Simulation summary

| Compound | Case | Functional | Remark | Reactive adsorption energy from the gas (negative if exothermic) [eV] |
|---|---|---|---|---|
| B2H6 precursor or reactant on an unpassivated β-Si3N4(0001) surface | coverage 0.67 per nm², reacted: split into B2H5 (on N and Si) and H (on Si), 2 B-H bonds opened | HSE06-D3//r2SCAN+rVV10 | not checked against measurements; the surface is metastable, as it has a lower form; other products may be lower | -4.31 |
| CF2 on OH/H-terminated AlN(10-10), one OH per top Al and one H per top N | coverage 1.08 per nm², reacted: CHOF2 (with OH from the surface, on Al) | ωB97M-V//r2SCAN+rVV10 | not checked against measurements; the surface is metastable, as it has a lower form; other products may be lower | -1.25 |
| hexafluorobutadiene adsorbed on hydroxylated monoclinic HfO2(001), with 7.6 bridging OH per nm² | coverage 0.95 per nm², reacted: C4HF6 (with H from the surface, on Hf and O) | ωB97M-V//r2SCAN+rVV10 | not checked against measurements; other products may be lower | -1.69 |
| WF6 adsorbed on bare amorphous Al2O3 | coverage 0.90 per nm², reacted: split into WF5 (on Al and O) and F (on Al), 1 W-F bond opened | ωB97M-V//r2SCAN+rVV10 | not checked against measurements; one small patch, and a learned potential made the glass; other products may be lower | -3.22 |
| O3 on H-terminated Ge(111), all top-layer Ge dangling bonds capped by H | coverage 0.80 per nm², reacted: split into O (on Ge) and O2 (on Ge), 1 O-O bond opened | RPBE-D3//r2SCAN+rVV10 | not checked against measurements; other products may be lower | -3.70 |
| CF2 adsorbed on GaN(0001), with H on three in four of the top Ga atoms | coverage 0.95 per nm², reacted: CHF2 (with H from the surface, on Ga) | rev-vdW-DF2//r2SCAN+rVV10 | not checked against measurements; the slab has an unscreened polarization field; other products may be lower | -2.62 |
| hexafluoroacetylacetone (enol) adsorbed on bare wurtzite ZnO(10-10) | coverage 0.75 per nm², reacted: split into C5HO2F6 (on Zn) and H (on O), 1 O-H bond opened | ωB97M-V//r2SCAN+rVV10 | not checked against measurements; other products may be lower | -2.73 |
| SiMe3(NMe2) adsorbed on α-cristobalite SiO2(101) with 4.9 OCH3 per nm² | coverage 0.61 per nm², reacted: split into SiC3H9 (on O) and C3H9N (with CH3 from the surface, unbound), 1 Si-N bond opened | ωB97M-V//r2SCAN+rVV10 | not checked against measurements; other products may be lower | -1.73 |
| Ti(NMe2)4 adsorbed on W(110), with half a layer of O in threefold hollows (2×1) | coverage 0.88 per nm², reacted: split into TiC6H18N3 (on O and W) and C2H6N (on W), 1 Ti-N bond opened | vdW-DF2 | not checked against measurements; other products may be lower | -1.29 |
| SF6 adsorbed on bare hexagonal La2O3(0001) | coverage 0.83 per nm², reacted: split into SF4 (on La) and 2 × F (on La), 2 S-F bonds opened | ωB97M-V//r2SCAN+rVV10 | not checked against measurements; other products may be lower | -1.53 |
| GaMe3 adsorbed on Pt(111), with a quarter layer of O in fcc hollows (2×2) | coverage 0.94 per nm², reacted: split into GaCH3 (on O and Pt), CH3 (on O) and CH3 (on Pt), 2 Ga-C bonds opened | rev-vdW-DF2 | not checked against measurements; other products may be lower | -3.51 |
| ClF3 on H-terminated Si(110), all top-layer Si dangling bonds capped by H | coverage 0.80 per nm², reacted: split into Cl (on Si) and 3 × F (on Si), 3 Cl-F bonds opened | rev-vdW-DF2//r2SCAN+rVV10 | not checked against measurements; other products may be lower | -10.18 |
| HBr adsorbed on fluorinated bixbyite Y2O3(111), with 9.3 F per nm² | coverage 0.52 per nm², reacted: split into Br (on Y) and H (on O), 1 Br-H bond opened | RPBE-D3//r2SCAN+rVV10 | not checked against measurements; one of several forms of this termination; other products may be lower | -1.36 |
| SiH2(NHtBu)2 adsorbed on bare β-Ga2O3(010) | coverage 0.49 per nm², reacted: split into SiC4H11N (on Ga and O) and C4H11N (unbound), 1 Si-H and 1 Si-N bonds opened and 1 N-H bond formed | ωB97M-V//r2SCAN+rVV10 | not checked against measurements; the surface is metastable, as it has a lower form; other products may be lower | -3.90 |
| MoF6 on C-type (bixbyite) In2O3(111) after fluorination to 3.4 bridging F per square nanometre | coverage 0.56 per nm², reacted: split into MoOF5 (with O from the surface, on In) and F (on In), 1 Mo-F bond opened | r2SCAN+rVV10 | not checked against measurements; other products may be lower | -2.63 |